DFT results

baddeleyite-type hafnium dioxide, complex formed by interstitial hydrogen and silicon incorporated on the hafnium sublattice (H_{i}–Si_{Hf}), total spin moment of 1 μB in the 0 charge state and 0 μB in the -1 charge state
functional: DFT (r2SCAN)
remark: one charge is never the lowest (negative U); one vibration describes it poorly; such values missed their lab check
effective phonon energy ħΩ in charge state 0, along the 0/-1 configuration coordinate: 122 meV
S_HR in charge state -1, from the geometry of charge state 0: 47
effective phonon energy ħΩ in charge state -1, along the 0/-1 configuration coordinate: 54 meV